Simulation summary

| compound | symmetry | case | theory | remark | result |
|---|---|---|---|---|---|
| Ti2Rh | I4/mmm | -0.5% biaxial strain in the (100) plane | DFT-HSE06 | - | DOS near E_F (about ±0.2 eV) 0.323 states/eV per atom; ⟨v_F⟩ 5.502 10⁵ m/s; energy relative to the unstrained structure 0.830 meV atom⁻¹; average in-plane normal stress (+ tensile, − compressive) -1.804 GPa |
| monoclinic Au1 Ba1 F6 K1 | C2 | fixed BaAgAuF6 cell | DFT-r2SCAN | without LO-TO splitting | highest phonon wavenumber at q = 0 (without LO–TO splitting) 637 cm^-1 |
| tetragonal Ag1 In1 Sn2 | P4/mmm | +4.5% shear, axes [100] and [001] | AM05 | without LO-TO splitting | highest phonon wavenumber at q = 0 (without LO–TO splitting) 118 cm^-1 |
| trigonal I2 Sr2 Te1 | P-3m1 | - | r2SCAN+D3(BJ) | - | formation energy from the elements -2.15 eV per atom |